Computed values

[DD-RSH-CAM with spin-orbit coupling] chalcopyrite In0.5Ga0.5P: theoretical Eg = 2.00 eV [experimental value: In0.5Ga0.5P (alloy, F-43m): band gap 1.9 eV (298 K, direct, disordered, lattice-matched to GaAs, spectroscopic ellipsometry)]
[HSE] Mg2 O9 Sc2 Sn2 in P3c1: theoretical Eg = 5.16 eV
[r²SCAN] Si1 Ti2 in P6_3/mmc: bulk modulus K = 148 GPa
[the study of adsorption in HSE06 (starting from r2SCAN+rVV10's structures)] orthorhombic V2O5 in Pmmn, (0 0 1) face: H adsorption energy (HSE06) = -0.76 eV